compound	symmetry	case	expt.	theory	computed band gap [eV]
Y4Sc2AlInN8	Pm	-	-	DFT-PBEsol	0.58
InGa₇Sb₈	P3m1	-	-	PW91	0.00
Cs₂MgF₄	I4/mmm	under 2 GPa	-	DFT (LDA)	6.51
AgNbS3	R3c	-	-	HSE06@PBE	1.09
SnSi₃O₈	C2	under 9 GPa	-	HSE06@PBE	5.15
Mg₄GeSiO₈	P3m1	-	-	HSE06@PBE	5.91
TiO₂	P4₂/nmc	in the unit cell of ZrO₂	unstrained TiO2 (phase not stated): band gap = 3.2 eV (bulk)	WC	1.67
Ta2O5	Pmmn	-	Ta2O5 (phase not stated): band gap = 3.85 eV (crystalline)	DFT-PBEsol	2.17
Sn2As2O7	P21/c	-	-	HSE06@PBE	3.26
In₃Al₃AsSb₅	Pmm2	-	-	HSE06@PBE	0.93
KNaH₂O₂	Pm	-	-	HSE06@PBE	4.67
Os₂P₂NCl	Pc	-	-	HSE06@PBE	0.86